According to DFT-r2SCAN, Cu2CdZnTe4 (Pmn21) has a r.m.s. velocity on the Fermi surface of 3.98 10⁵ m/s, a plasma frequency along the a axis of 3.24 eV, a b-axis plasma frequency of 2.69 eV and a Drude plasma frequency for E ∥ c of 3.12 eV.
According to DFT-r2SCAN, TiTaC2 (I4_1/amd, #141) has a r.m.s. velocity on the Fermi surface of 7.19 10⁵ m/s, a plasma frequency along the a axis of 6.29 eV, a b-axis plasma frequency of 6.29 eV and a Drude plasma frequency for E ∥ c of 5.37 eV.